DFT results

Compound	Symmetry	Theory	Density [g/cc]	Energy above the lowest-energy combination of other phases [meV atom⁻¹]	Cohesive energy [eV/atom]	Density of states at the Fermi level [per eV per atom]
Ti2TaO2N	Pmm2	r2SCAN	8.43	65	6.94	0.10
lithium iron iridium silicide (Li3Fe4Ir8Si)	No. 221	r2SCAN	14.72	79	5.59	0.49